{"formula": "reduced-density amorphous InGaZnO4 (ρ = 5.53 g cm⁻³)", "case": "O atom (bonded to 1 In, 1 Ga and 1 Zn; 3.44 Å from the defect) at an O vacancy holding one H (charge +1; as H on metal; the missing O was bonded to 1 Ga and 2 Zn; nearest metals Ga at 1.7 Å, Zn at 1.8 Å, Zn at 2.4 Å, Zn at 3.3 Å and Zn at 3.4 Å)", "xc": "r2SCAN meta-GGA", "remark": "not checked against measurements; a learned potential made the glass; without the cell's charged background, about 0.2 eV higher per unit of positive charge; with the core hole its sign may differ", "ΔEB(O 1s, initial state) with respect to the pristine-film O average [eV]": 0.29, "ΔEB(O 1s, initial state) with respect to the same site in the defect-free cell [eV]": 0.42}